Computed values

crystal, space group, case, method, result
B3N2As, "Cm, no. 8", at the lattice parameters of B3N2P, rev-vdW-DF2, mean distance to the nearest neighbour 1.542 Å; mean distance from the As site to its 4 nearest neighbours 1.989 Å
Ge3As4, "I-43d, no. 220", "+1.6% biaxial strain in (001), no Poisson relaxation", PBEsol, mean distance to the nearest neighbour 2.483 Å; shortest distance from Ge to its first shell of neighbours 2.482 Å; longest distance from Ge to its first shell of neighbours 2.485 Å
CsNiCl3, "P6_3/mmc, no. 194", "uniaxial [0001] strain of +2.4%, laterally clamped", r²SCAN, mean distance to the nearest neighbour 2.658 Å; shortest distance from Cl to its first shell of neighbours 2.419 Å; longest distance from Cl to its first shell of neighbours 2.419 Å
ScBiAl2O6, "I-42m, no. 121", at the lattice parameters of ScLuAl2O6, LDA, mean distance to the nearest neighbour 1.916 Å; mean distance from the Bi site to its 8 nearest neighbours 2.451 Å
ordered Sn0.125Si0.875C, "R3m, no. 160", +3.6% [0001]/[1-100] shear strain, PBEsol, mean distance to the nearest neighbour 1.893 Å; shortest distance from C to its first shell of neighbours 1.841 Å; longest distance from C to its first shell of neighbours 2.052 Å
Ga3AlP2Sb2, Pmm2, on the lattice of Ga3AlAs2Sb2, PBE, mean distance to the nearest neighbour 2.549 Å; mean distance from the P site to its 4 nearest neighbours 2.507 Å
InI, -, 2D form, PBE, mean distance to the nearest neighbour 3.240 Å; height between the outermost atoms 3.444 Å; lattice constant a 4.940 Å; mean distance from the I site to its 5 nearest neighbours 3.447 Å
ordered Mg0.5Zn0.5O, "Pmn2_1, no. 31", "+1% biaxial strain in (001), no Poisson relaxation", PBEsol, mean distance to the nearest neighbour 1.962 Å; shortest distance from O to its first shell of neighbours 1.960 Å; longest distance from O to its first shell of neighbours 2.042 Å
CoPd, P-6m2, "+2.4% uniaxial strain along [11-20], other dimensions held", PBEsol, mean distance to the nearest neighbour 2.603 Å; shortest distance from Pd to its first shell of neighbours 2.603 Å; longest distance from Pd to its first shell of neighbours 2.716 Å
La2Mn2N3Cl3, "P-6m2, no. 187", at the lattice parameters of In2Mn2N3Cl3, PBE, mean distance to the nearest neighbour 2.180 Å; mean distance from the La site to its 3 nearest neighbours 2.305 Å
HfWO2, "P-6, no. 174", at the lattice parameters of TiWO2, PBE, mean distance to the nearest neighbour 2.104 Å; mean distance from the Hf site to its first shell of neighbours 2.126 Å
MnPd3, "Pm-3m, no. 221", at the lattice parameters of MnNi3, PBE, mean distance to the nearest neighbour 2.521 Å; mean distance from the Pd site to its 12 nearest neighbours 2.521 Å
Zn2GeSiN4, "Pc, no. 7", "uniaxial [001] strain of +2.4%, laterally clamped", PBEsol, mean distance to the nearest neighbour 1.856 Å; shortest distance from Si to its first shell of neighbours 1.761 Å; longest distance from Si to its first shell of neighbours 1.788 Å
Pb3SnS4, "P4/mmm, no. 123", at the lattice parameters of Pb3SnSe4, PBE, mean distance to the nearest neighbour 3.057 Å; mean distance from the S site to its 6 nearest neighbours 3.089 Å
SrSnF2I2, -, 2D form, LDA, mean distance to the nearest neighbour 2.726 Å; height between the outermost atoms 5.914 Å; lattice constant a 4.070 Å; mean distance from the Sr site to its 4 nearest neighbours 2.439 Å
FePtCo6, "P4/mmm, no. 123", +1.8% [001]/[100] shear strain, PBEsol, mean distance to the nearest neighbour 2.458 Å; shortest distance from Co to its first shell of neighbours 2.438 Å; longest distance from Co to its first shell of neighbours 2.574 Å